rev-vdW-DF2 gives SnGe3Se3Te [Pm] (+2.25% [010]/[100] shear strain) an effective mass of electrons of 0.19 m0. TM predicts that Ru5CoNi [R3m] has a magnetic moment of 0.33 Bohr magnetons per atom. r²SCAN predicts that CrRh6Ag [P4/mmm] (remark: without LO-TO splitting) has a highest-frequency Γ mode without LO–TO splitting of 248 1/cm. PBEsol gives FeIr4Mg3 [P4/mmm] an incompressibility of 178 GPa. MACE-MPA-0 (machine-learned potential) predicts that MoMn3 [Cmcm] has an incompressibility of 126 GPa. PBEsol predicts that Au3GaTe4 [I-42m] has a C33 of 73.03 GPa, a C44 of 17.76 GPa and a ν_H of 0.411. LDA gives Al5As4Sb [R-3m] (remark: doubtful: it includes the strain energy of another functional's geometry) an E_form of -0.23 eV atom⁻¹. SCAN+rVV10 gives MgErIr4 [F-43m] a cell volume per atom of 16.2 A^3/atom. PBEsol predicts that Pd5Ag2Bi [I4/mmm] has a N(E) within ~0.2 eV of E_F of 0.480 states/eV per atom. PET-OMAD-S (machine-learned potential) gives Lu3HfN4 [Cmmm] a G_Hill of 152.1 GPa, a VRH Young's modulus of 369.9 GPa, a ν_H of 0.215, a polycrystalline longitudinal sound velocity of 5.717 km s⁻¹, a transverse acoustic velocity v_T in polycrystalline form of 3.443 km s⁻¹ and a θ_D from elastic constants of 491.3 K. sX-LDA predicts that a nanosheet of Ge2Bi2Se5 (both in-plane lattice constants changed by +1%) has a valence band maximum below the vacuum level of 6.12 eV. PBE0 gives Pb4MgSe3Te2 [R-3m] a cell volume per atom of 29.6 A^3/atom.